First-principles data

LaBiO2Br2 (P4mm) was studied in r2SCAN+rVV10, where its in-plane (ab) electron effective mass equals 0.27 m₀ and its me* along c equals 0.37 m₀.
Within DFT (r2SCAN), Ca2 Ni3 Zn2 (C2/m, #12) is found to have a real part of the dielectric function at 633 nm of -5.5 and an imaginary dielectric function ε2(633 nm) of 18.
Within DFT (r2SCAN), Al1 Sn1 Ti4 (C2/m, #12) is found to have an avg. Bader charge (Ti) of 0.55 e, an avg. Bader charge (Al) of -0.95 e and an avg. Bader charge (Sn) of -1.26 e.
Within DFT (r2SCAN), Co1 La2 Ni1 Sn4 (Amm2, #38) is found to have a V/N of 23.7 Å^3/atom.
Cu2Fe3Sb(PO4)6 (P1) was studied in r2SCAN+U, where its calculated direct band gap equals 0.94 eV and its calculated band gap including spin-orbit coupling equals 0.54 eV.
Within DFT (r2SCAN), Sr2MgZn6 (P-3m1) is found to have a distance between nearest zinc atoms of 2.60 Å, a Mg–Zn nearest-neighbor distance of 2.90 Å and a Sr–Zn nearest-neighbor distance of 3.28 Å.
Ca1 F4 Rb2 (I4/mmm, #139) was studied in r2SCAN shifted to the HSE06 gap, where its refractive index extrapolated to infinite wavelength equals 1.42, its high-frequency dielectric constant equals 2.02, its refractive index at a wavelength of 589 nm equals 1.43, its long-wavelength birefringence equals 0.004, its optical birefringence at 589 nm equals 0.004 and its V-number equals 97.
Within r2SCAN+rVV10, As1 La3 Se6 (Cmc2₁, #36) is found to have a formation enthalpy of -1.74 eV per atom.
Ba4YSbO8 (Cmmm) was studied in DFT (r2SCAN), where its conduction-band density-of-states effective mass equals 0.57 m₀, its conduction-band effective DOS at 300 K equals 1.1e+19 cm^-3, its energy distance from the lowest conduction band to the next equals 0.74 eV, its hole effective mass mp* equals 5.6 m₀, its hole DOS mass mdh equals 5.9 m₀ and its VB effective density of states at 300 K equals 3.6e+20 cm^-3.
Within r2SCAN+rVV10, Br2 Cl6 Pu1 Tl3 (C2/m, #12) is found to have a net magnetic moment μ of 0.38 μB/atom.
Within DFT (r2SCAN), Cu3 O4 Si1 (I4̄2m, #121) is found to have a logarithmic derivative of the magnetic moment with respect to volume of 0.03 and a bulk modulus of 146 GPa.
Within r2SCAN shifted to the HSE06 gap, CsLiBeH4 (P21/m) is found to have a refractive index extrapolated to infinite wavelength of 1.64, a high-frequency dielectric constant of 2.69, a refractive index at a wavelength of 589 nm of 1.67, a long-wavelength birefringence of 0.020, an optical birefringence at 589 nm of 0.023 and a V-number of 31.
Cu1 H1 Li1 O5 S1 (P2₁/m, #11) was studied in r2SCAN+U, where its 3d-projected electron count per Cu site in the occupied bands equals 9.2, its DOS-weighted average of E − E_VBM over occupied Cu 3d states equals -3.20 eV, its 1s-projected electron count per H site in the occupied bands equals 0.3, its DOS-weighted average of E − E_VBM over occupied H 1s states equals -6.37 eV, its 3p-projected electron count per S site in the occupied bands equals 1.2 and its DOS-weighted average of E − E_VBM over occupied S 3p states equals -6.40 eV.
Within DFT (r2SCAN), Ag1 Mn1 Pd2 (P4/mmm, #123) is found to have a logarithmic derivative of the magnetic moment with respect to volume of 0.35 and a bulk modulus of 136 GPa.
Bi2 In1 Pd8 (Immm, #71) was studied in DFT (r2SCAN), where its formation enthalpy equals -0.33 eV per atom.
Mo2 V2 W1 (C2/m, #12) was studied in DFT (r2SCAN), where its V 3d partial density of states at the Fermi level per eV per V atom equals 0.65, its W 5d partial density of states at the Fermi level per eV per W atom equals 0.31 and its Mo 4d partial density of states at the Fermi level per eV per Mo atom equals 0.28.
Within DFT (r2SCAN), Ni1 S4 Ti2 (Fd3̄m, #227) is found to have a reflectivity for light of wavelength 450 nm of 38 %, a reflectivity for light of wavelength 550 nm of 32 %, a reflectivity for light of wavelength 633 nm of 50 % and a reflectivity for light of wavelength 650 nm of 54 %.
Zr6PdZn (I4/mmm) was studied in DFT (r2SCAN), where its Vzz(Pd) equals -1.80 ×10²¹ V/m², its Pd quadrupolar asymmetry parameter ηQ equals 0.00, its magnitude of CQ(Pd) equals 28.7 MHz, its highest Pd NQR frequency equals 8.62 MHz, its Vzz(Zn) equals -4.19 ×10²¹ V/m² and its Zn quadrupolar asymmetry parameter ηQ equals 0.00.
Within DFT (r2SCAN), Pd5AgGe (P4/mmm) is found to have a Pd 4d partial density of states at the Fermi level per eV per Pd atom of 0.27, an Ag 4d partial density of states at the Fermi level per eV per Ag atom of 0.12, a Ge 4s partial density of states at the Fermi level per eV per Ge atom of 0.081 and a Ge 4p partial density of states at the Fermi level per eV per Ge atom of 0.34.
Within DFT (r2SCAN), Cs1 O5 Sr2 Ta1 (Immm, #71) is found to have a CBM effective mass of 1.50 m₀.
Ga1 La1 Pt1 Zn2 (Imm2, #44) was studied in DFT (r2SCAN), where its single-crystal elastic constant C44 equals 41.1 GPa, its single-crystal elastic constant C55 equals 34.5 GPa and its single-crystal elastic constant C66 equals 9.0 GPa.
Within DFT (r2SCAN), CuScSnSeS2 (Cmcm) is found to have a V/N of 20.6 Å^3/atom.
Within r2SCAN+rVV10, Ba1 K1 P1 Se4 (Pnma, #62) is found to have a compression modulus of 20 GPa.
Within DFT (r2SCAN), Ag1 Ge2 Y2 (P4/mbm, #127) is found to have a G-modulus of 50.3 GPa, a Young's modulus of 126 GPa, a Poisson's ratio σ of 0.25, a ρ of 6.59 g/cc, a bulk modulus of 83.9 GPa and a universal elastic anisotropy index of 0.67.
Ag1 Al2 Zn3 (Pmc2₁, #26) was studied in DFT (r2SCAN), where its density of states at the Fermi level equals 0.29 per eV per atom.
Au5 Mg4 Sc1 (P4/mmm, #123) was studied in DFT (r2SCAN) (remark: metallic, and in good metals electrons carry most of the heat), where its ratio of bulk modulus to shear modulus equals 2.53, its P-wave velocity VP equals 3.71 km/s, its S-wave velocity VS equals 1.89 km/s, its average sound velocity equals 2.12 km/s, its θ_Debye equals 241 K and its lower limit of lattice thermal conductivity equals 0.61 W/(m K).
Within DFT (r2SCAN), In2 Ni1 Rh1 (P4/mmm, #123) is found to have a resistivity × MFP, worst axis of 12.6 ×10⁻¹⁶ Ω m².
NiInTeO6 (P42nm) was studied in hybrid DFT (HSE06), where its magnitude of the largest Ni magnetic moment within atomic spheres equals 1.02 Bohr magnetons.
Within DFT (r2SCAN), F7 Ge1 Sc1 (P2₁/m, #11) is found to have a Vzz(Sc) of 3.02 ×10²¹ V/m², a Sc quadrupolar asymmetry parameter ηQ of 0.44, a magnitude of CQ(Sc) of 16.1 MHz, a highest Sc NQR frequency of 3.37 MHz, a Vzz(Ge) of -6.56 ×10²¹ V/m² and a Ge quadrupolar asymmetry parameter ηQ of 0.00.
Within hybrid DFT (HSE06), As1 Nb1 O5 (Pna2₁, #33) is found to have a calculated energy band gap of 4.39 eV.
Ce1 Cl3 Gd1 (C2/m, #12) was studied in hybrid DFT (HSE06), where its calculated energy band gap equals 1.02 eV.
sulphur (C222₁, #20) was studied in r2SCAN+rVV10, where its CBM effective mass equals 0.74 m₀.